{"formula": "Ga vacancy point defect near the junction of GaN(0001) and Al₀.₅Ga₀.₅N lattice-coherent with it in the plane", "case": "6.0-Å depth in Al₀.₅Ga₀.₅N relative to interface 2, where Al₀.₅Ga₀.₅N meets the (0001̄) N-face of GaN, 4 bonds to N", "xc": "HSE06", "remark": "one site in one model; one charge is only metastable; the defect moves or rebonds away from this site; includes a wider rearrangement of the stack; not converged with the cell's size; this method missed its lab check", "defect transition level (+4/+3) above EV of GaN [eV]": -0.18, "trap level (+4/+3) below EC of GaN [eV]": 3.39, "defect transition level (+4/+3) above EV of Al₀.₅Ga₀.₅N [eV]": 0.29, "trap level (+4/+3) below EC of Al₀.₅Ga₀.₅N [eV]": 3.86}
{"formula": "CdF₂(111)", "case": "reaction Cd* + F* + CH3COOH(g) → Cd(CH3COO)* + HF(g) at a top Cd atom (originally bonded to 7 F), 1.50 nm^2 surface supercell", "xc": "rev-vdW-DF2//r2SCAN+rVV10", "remark": "not checked against measurements", "energy of reaction for ligand uptake [eV]": -0.23}
{"formula": "gaseous AuBr3", "case": "name: gold tribromide", "xc": "ωB97M-V//ωB97X-D3(BJ)", "remark": "spin-contaminated", "Br 4p character of the orbital vacated on vertical ionization [%]": 94, "Au 5d character of the orbital vacated on vertical ionization [%]": 6, "r.m.s. radius of the orbital that loses an electron on vertical ionisation [Å]": 2.6}
{"formula": "fcc Cu(100) under a thin melt-quenched SiO2 layer deposited with about 4 extra O atoms per nm²", "case": "layer areal density 42 atoms/nm², average of 2 samples, 102 Å² in-plane cell", "xc": "LAK + Boltzmann transport", "remark": "the same calculation in r2SCAN missed its lab check; a learned potential made the layer", "degree of diffuse electron scattering, 1 - p (0 when purely specular)": 0.483, "dρ/d(1/t) per surface in the thick-film limit [μΩ cm nm]": 5.51}